Calculated properties

With DFT-r2SCAN, we obtain for AcAg2F6 [C2/m] a DOS at the Fermi level of 0.32 per eV per atom. With DFT-r2SCAN, we obtain for La2NiGa8 [P4/mmm] a DOS at the Fermi level of 0.40 per eV per atom. With DFT-r2SCAN, we obtain for LaMg6Zn4 [P-6m2] a DOS at the Fermi level of 0.26 per eV per atom. With DFT-r2SCAN, we obtain for Mg2Au3 [Fdd2] a DOS at the Fermi level of 0.27 per eV per atom.